Calculated properties

* Mg2ScAs2 (space group P-3m1, #164), -3% biaxial strain in (10-10), no Poisson relaxation: r²SCAN+D3(BJ) DOS near EF (about ±0.2 eV) 0.415 states/eV per atom, energy difference ΔE with respect to the unstrained lattice 20.35 meV atom⁻¹, average in-plane stress (tensile positive) -5.750 GPa
* Y4ZnPdAu2Al8 (space group Cm, #8), uniaxially strained by -1.5% along [001]: r2SCAN meta-GGA maximum first-shell bond length around zinc 3.067 Å, mean ε_trans 0.370 %